Computed values

| Crystal | Space group | Case | Functional | Remark | Result | experiment |
|---|---|---|---|---|---|---|
| Sr7CoRh8Te8O48 | P1 | - | HSE06 | the magnetic order is undecided | magnetic moment 0.15 Bohr magnetons per atom | - |
| cesium neodymium silver telluride (CsNd2Ag3Te5) | Cmcm | - | r2SCAN+rVV10 | - | bulk modulus B 37 GPa | - |
| InSbSe | P21/m | - | r2SCAN+rVV10 | - | density ρ 5.23 g/cm^3; energy relative to the most stable decomposition products 32 meV atom⁻¹; crystal binding energy relative to isolated atoms 3.12 eV atom⁻¹ | - |
| Nb6Zn7 | R-3m | (02-21) surface | r2SCAN | - | surface energy γ 2.18 J/m² | - |
| cadmium indium telluride (Cd3In2Te6) | R3 | - | HSE06 | - | calculated energy gap 1.42 eV | Cd3In2Te6 (phase not stated): band gap 1.3 eV (single crystal) |
| RhW7S16 | Amm2 | no spin | HSE06+D3 | - | density ρ 7.81 g/cm^3 | - |
| Dy2Se2S | Immm | - | HSE06 | 4f levels left out | calculated minimum direct band gap 2.29 eV; calculated band gap with SOC 1.66 eV | - |
| V2Mo13 | P-1 | (012) surface | r2SCAN | - | surface energy γ 3.39 J/m² | - |
| intermetallic HfCd | P4/nmm | - | r2SCAN | - | calculated energy gap 0.00 eV | - |
| Rb2CaBr4 | I4/mmm | - | r2SCAN+rVV10 | - | V/N 38.1 Å^3/atom | - |
| cadmium aluminum oxide (Cd2Al2O5) | R3m | - | an optimally tuned hybrid (PBE-based) | - | short-range HFX fraction α_SR (tuned) 33.4 %; Wannier spread Ω of the orbital used for tuning 0.88 Å² | - |
| titanium gallium carbide (Ti8GaC4) | I4/m | He(i) | r2SCAN | - | single-atom helium binding energy in the host -2.31 eV; lattice volume expansion due to a single helium interstitial 4.4 Å3; net cell magnetic moment change ΔM for one added He atom 0.00 μB | - |